Calculated properties

- interface-adjacent H interstitial at the coherent Al0.25Ga0.75N/GaN(0001) heterointerface, 2.5 Å into the GaN from interface 2, the N face, (000-1), of GaN against Al0.25Ga0.75N, bonded to 1 N at charge +1, bonded to 3 Ga at charge -1, Fermi level at the VBM of GaN, against H2 molecules: HSE (remark: one site in one model; not checked against measurements) defect formation energy in charge state +1 -0.71 eV, defect formation energy in charge state 0 3.02 eV, defect formation energy in charge state -1 5.02 eV
- amorphous InGaZnO4 (cooled at 270 K/ps), O atom (bonded to 2 In and 1 Ga at 1.83 to 2.16 Å), defect-free, quenched sample 2: LAK on r2SCAN geometries (remark: such values missed their lab check; a learned potential made the glass) C_Q (e²qQ/h) of ¹⁷O 3.52 MHz